DFT results

Ca2ZnAsSb (Cmc21)
functional: LDA
calculated smallest direct gap: 0.594 eV

Pb7Se6Te (R3m)
functional: r²SCAN+SOC
calculated smallest direct gap: 1.071 eV

Sc3InN4 (Cmmm)
functional: r²SCAN+rVV10
calculated smallest direct gap: 1.149 eV

Y3TaS7 (Cmcm)
functional: DD-PBE0
calculated smallest direct gap: 1.532 eV